First-principles data

Within TASK, a Ge DB backed by three O atoms near the Ge(001)/GeO2 interface (distance from interface 2 into the amorphous GeO2: 3.6 Å) (remark: one site in one model; one charge is only metastable; not converged with the cell's size; the same calculation in HSE06 missed its lab check) is found to have a transition level above valence band of Ge (+1/0) of -0.46 eV.